Calculated properties

| Crystal | Symmetry | Case | Theory | Remark | ρ0 [micro-ohm cm] | ρ_res/c (c = defect concentration) [μΩ cm per % of sites] |
|---|---|---|---|---|---|---|
| Ru2Al3 | I4/mmm | randomly placed Ru atoms on Al sites, 12.0 per 100 lattice sites, or 20% of the Al sites, begun with parallel moments, atoms at rest, averaged over directions, two spin channels in parallel | r2SCAN + Kubo-Greenwood on PBEsol geometries | spin mixing could raise it; some moments ended antiparallel, which may not be the lowest order; a cell changed shape, which a film might not allow; this functional tends to overestimate metals' moments | 282 | 24 |
| Ta | Im-3m | F atoms dispersed at random in the lattice interstices, 6.0 per 100 lattice sites, atoms at rest, averaged over directions | r2SCAN + Kubo-Greenwood on PBEsol geometries | not checked against measurements | 36.4 | 6.1 |